Computed values

According to PBEsol on HSE06 geometries, a vacancy of Hf next to interstitial H in HfSiO4 in I41/amd (charge 0, spin 1/2, about C1 symmetry, nucleus: O with 1 Si at 1.61 Å and 2 Hf at 2.13 to 2.27 Å, 2.73 Å from the atom with the most spin) (remark: this charge is never the stable one; the sign means little, as η is near 1) has a C_Q(¹⁷O) of -2.15 MHz.
According to RPBE//rev-vdW-DF2, cyclo[CH(CH2CH3)CH2CH2CH2CH2] adsorbed on Rh(211) (remark: the same calculation in rev-vdW-DF2 missed its lab check) has an E_ads (negative if bound) of 0.49 eV and a formation energy referenced to gas-phase CH4 and H2 of 6.16 eV.
At the r2SCAN-D4//ωB97X-D3(BJ) level, the gas-phase dissociative electron attachment e⁻ + ZnEt2(thf) → ZnEt(thf)⁻ (as loosely held pieces) + C2H5 (thf: tetrahydrofuran) (remark: not checked against measurements) shows a thermodynamic energy threshold E_thr at 0 K of 1.94 eV.
According to r2SCAN+rVV10, the reaction HfCl4 → HfCl3* + Cl* (dissociative adsorption) on 0.5 ML O/Mo(110) in the (2×1) phase with O in threefold hollows (1.12 nm² surface cell) (remark: other bonds change too) has a ΔZPE‡ from the initial state of the path of -0.01 eV, a ZPE correction to the apparent activation barrier, measured from the separated reactants of 0.02 eV and a zero-point energy correction to the reaction energy from the separated reactants to the product of 0.02 eV.
According to PBE0-D3(BJ)//ωB97X-D3(BJ), the gas-phase dissociative electron attachment e⁻ + La(tBu)Cl2 → La(tBu)Cl + Cl⁻ (remark: not checked against measurements) has a thermodynamic energy threshold E_thr at 0 K of 1.79 eV.
At the r²SCAN level, an As-for-Cu substitution in cubic Cu2O in Pn-3m (remark: this charge state isn't settled) shows a Bader charge of the As atom in charge state +2 of 0.63 e.
At the DD-RSH-CAM level, Cd on Al's site in GaAl7N8 in Cm (an ordered alloy, on the 2a site with 4 N neighbours at a mean 1.90 Å) (remark: a lower state may be missing; this method missed its lab check on levels) shows a PL FWHM (300 K, electron capture, initial charge 0) of 0.57 eV.
According to r²SCAN, vacancy-compensated Gd-doped Pca2₁ Hf0.5Zr0.5O2, Gd on 6.25% of cation sites and vacancies on 1.56% of O sites ((001) thin film under -2% epitaxial strain, equal biaxial, one Hf15Zr15Gd2O63 SQS supercell, single-domain, Cartesian 1 along the longest lattice vector of the polar cell, 3 along +P with fluorite as the zero of polarization) (remark: not checked against measurements) has a stiffness tensor element c11 of 421 GPa, a stiffness tensor element c22 of 387 GPa, a stiffness tensor element c33 of 408 GPa, a stiffness tensor element c23 of 143 GPa, a stiffness tensor element c13 of 135 GPa and a stiffness tensor element c12 of 187 GPa.
According to PBE0-D3(BJ)//ωB97X-D3(BJ), the gas-phase dissociative electron attachment e⁻ + GeH3Me → GeH3⁻ + CH3 (remark: not checked against measurements) has a thermodynamic energy threshold E_thr at 0 K of 1.67 eV.
According to r²SCAN, an In atom (neighbours O at 2.08, 2.09, 2.14, 2.15 and 2.46 Å; H at 2.02 Å; nearest metal In at 3.16 Å; 2.02 Å from the defect) at an O vacancy holding one H (charge 0; as H on metal; the missing O was bonded to 3 In; nearest metals In at 2.0 Å, In at 2.3 Å, In at 2.5 Å, In at 3.0 Å and In at 3.5 Å) in a-InGaZnO (In:Ga:Zn = 3:2:1) (remark: a learned potential made the glass; it may ionize in a larger cell; this form is never the stable one in HSE06) has an integrated s spin density within the atom's PAW sphere of 0.008 electrons, an atomic p spin population (PAW sphere) of 0.015 electrons and a d spin density integrated over the atom's PAW sphere of 0.005 electrons.
According to r2SCAN + Boltzmann transport with a constant mean free path, tetragonal LiRuSn4 in I4/mcm (cell and coordinates from the r²SCAN meta-GGA) (remark: not checked against measurements) has a transverse orbital magnetoresistance Δρ/ρ at Bλ = 100 T nm (averaged over three axes) of 2.5 %, a transverse orbital magnetoresistance Δρ/ρ at Bλ = 1000 T nm (averaged over three axes) of 63 %, a longitudinal orbital magnetoresistance Δρ/ρ at Bℓ = 100 T nm, averaged over three axes of 0.99 % and a longitudinal orbital magnetoresistance Δρ/ρ at Bℓ = 1000 T nm, averaged over three axes of 21 %.
At the PBE0-D3(BJ)//ωB97X-D3(BJ) level, the gas-phase dissociative electron attachment e⁻ + Cu(nacnac)(PH3) → Cu(PH3)⁻ (as loosely held pieces) + nacnac (nacnac: N,N'-dimethyl-2,4-pentanediiminato) (remark: not checked against measurements) shows a thermodynamic energy threshold E_thr at 0 K of 3.25 eV.